tin mercury magnesium telluride (SnHg2MgTe4) [I-4, no. 82]
functional: PBEsol
electron effective mass: 0.29 m₀

indium gallium aluminum antimonide (In2Ga3AlSb6) [Pmm2, no. 25]
functional: r2SCAN
remark: doubtful: the gap is so narrow that the bands may be inverted
electron effective mass: 0.02 m₀

GaIn3TeSeS2 [Cm, no. 8]
functional: r2SCAN+D3(BJ)
electron effective mass: 0.17 m₀

indium gallium aluminum phosphide (InGa3AlP5) [Cm, no. 8]
functional: LDA
remark: doubtful
electron effective mass: 0.36 m₀